compound	case	method	remark	ε∞,aa	bb component of the electronic dielectric tensor	c-axis electronic dielectric constant
rs-MgO (16-f.u. supercell, 4 Mg replaced with Be)	single SQS, (111) film under -2% biaxial strain, space group P1, pseudocubic axes a ≤ b ≤ c	LDA	the same calculation in PBEsol on the r2SCAN+rVV10 structure missed its lab check; for one orientation of the dopants	3.14	3.13	3.14